crystal & space group & system & theory & result & experiment \\
\hline
Bi$_3$InTe$_6$ & R3m & - & r2SCANh & heat of formation -0.30 eV atom⁻¹ & - \\
MgSbO$_2$Cl & P2$_1$/m & - & DD-r2SCANH with spin-orbit coupling & minimum direct energy gap less the fundamental gap with the dielectric-dependent hybrid DD-r²SCANH 0.43 eV & - \\
MgZnSi$_2$As$_4$ & I$\bar{4}$ & Mn substitutional on Si (MnSi) & the study of a defect (r2SCAN, along one configuration coordinate) & full width at half maximum of the defect emission at room temperature 0.15 eV & - \\
Mg2FeIr5B2 & P4/mbm & neutral Fe vacancy & DFT-r2SCAN & M$_{tot}$(with vacancy) − M$_{tot}$(pristine) 4.59 μ_B & - \\
MgIn$_2$GeN$_4$ (102) surface & I$\bar{4}$2m & - & DFT-r2SCAN & ionization potential 5.05 eV & - \\
rock-salt YTe & Fm-3m & - & DFT-r2SCAN & heat of formation -1.52 eV atom⁻¹ & - \\
MgScAlO4 & C2/m & (100) surface & r2SCAN+rVV10 & E$_{vac}$ − E$_{VBM}$ (semilocal DFT) 7.04 eV; CBM depth below vacuum (semi-local functional) 2.00 eV & - \\
Pt3Si & Pnma & (101) surface & DFT-PBEsol & surface energy σ 1.87 J/m^2 & - \\
PdAu$_2$Te$_6$ (0001) surface & P$\bar{3}$1m & - & r2SCAN+rVV10 & surface energy σ 0.42 J/m^2 & - \\
Gd2Pd2Cd & P4/mbm & (110) surface & DFT-r2SCAN & surface energy σ 1.26 J/m^2 & - \\
Co$_2$Si & Pnma & - & DFT-PBEsol & theoretical energy band gap 0.00 eV & band gap = 0 eV (metallic, no gap) \\
MgMnTe$_2$ & P$\bar{4}$m2 & gap: HSE06, wavelength: 589, thickness: 500 & an independent-particle absorption spectrum (r2SCAN+rVV10, shifted to HSE06's gap) & theoretical optical absorption edge minus bandgap 0.05 eV; n at 589 nm 2.54; birefringence at 589 nm 0.044 & - \\
Hf2S & P63/mmc & (20-21) surface & r2SCAN+rVV10 & surface energy σ 2.14 J/m^2 & - \\
Gd$_2$Zr$_2$N$_3$ & C2/m & - & DFT-r2SCAN & atomic volume 15.9 Å^3/atom & - \\
Ag$_2$GaAlS$_4$ & I$\bar{4}$ & - & DFT-r2SCAN & ρ$_{calc}$ 4.28 g/cm³; E$_{compound}$ − E$_{competing}$ phases 1 meV/atom; energy of cohesion 3.76 eV atom⁻¹ & - \\
Li$_2$PdGa & F$\bar{4}$3m & - & DFT-r2SCAN & atomic volume 13.8 Å^3/atom & - \\